Calculated properties

francium rubidium bismuth chloride (Fr2RbBiCl6) in P2_1/c, No. 14
functional: r²SCAN+rVV10
ΔHf: -1.92 eV/atom

intermetallic Ca3Ag3In8 in Immm, No. 71
functional: r²SCAN
n(Ag 4d) per atom summed over filled states: 9.8
occupied Ag 4d band centre relative to EF: -5.09 eV
n(In 5s) per atom summed over filled states: 1.2
occupied In 5s band centre relative to EF: -5.80 eV
n(In 5p) per atom summed over filled states: 2.5
occupied In 5p band centre relative to EF: -2.76 eV